DFT results

crystal; case; functional; remark; result
thermal ALD of Ir on Ir(111) from Ir(Me-amd)(CO)2, then CH3CH2OH; doses: 10 Pa for 2 s then 100 Pa for 10 s, with 5 s purges, Me-amd: N,N'-dimethylacetamidinate; a mean-field microkinetic model on optB88-vdW//rev-vdW-DF2 (worse than guessing on published processes); "this model missed its lab check; the model has no sink for the precursor's carbon, so any that stays limits growth; no growth of Ir, with solid C favoured; that may be false, as this functional puts deposition too far uphill"; net Ir GPC at 100 °C 0.089 atoms/nm²
thermal ALD of IrSi on Si-terminated IrSi(011) (axes b < a < c) from IrCp(CO)2, then SiHCl3, then H2; doses: 10 Pa for 2 s then 100 Pa for 10 s then 100 Pa for 10 s, with 5 s purges; a mean-field microkinetic model on RPBE//rev-vdW-DF2 (worse than guessing on published processes); "this model missed its lab check; growth from the precursor alone may be false; the precursor already loosens a ligand as it lands; the model has no sink for the precursor's carbon, so any that stays limits growth; some by-products' volatility is assumed; no growth of IrSi; that may be false, as this functional puts deposition too far uphill; not yet steady"; "net Ir GPC at 100 °C 0.00 atoms/nm²; net Si GPC at 100 °C 0.00 atoms/nm²; net Ir GPC at 300 °C 0.00 atoms/nm²; net Si GPC at 300 °C 0.0061 atoms/nm²"